Calculations on PdPtAu2Cu2In2 (space group C222) with GGA-PBEsol yield an average distance d<sub>avg</sub> from Pd to the 12 nearest atoms of 2.811 Å.
Calculations on SnAuPd<sub>4</sub> (space group #5) with r²SCAN yield an average distance d<sub>avg</sub> from Pd to the 12 nearest atoms of 2.836 Å.
Calculations on PdAgCo<sub>8</sub> (space group #12) with GGA-PBEsol yield an average distance d<sub>avg</sub> from Pd to the 12 nearest atoms of 2.618 Å and an average distance d<sub>avg</sub> from Ag to the 12 nearest atoms of 2.622 Å.
Calculations on Co<sub>6</sub>Rh<sub>3</sub>Pd (space group #38) with GGA-PBEsol yield an average distance d<sub>avg</sub> from Pd to the 12 nearest atoms of 2.636 Å.